DFT results

SnHfO4 [R-3m], at 8 GPa by r²SCAN+rVV10 (remark: doubtful: it includes the strain energy of another functional's geometry) => ΔH relative to I41/a 64.70 meV per atom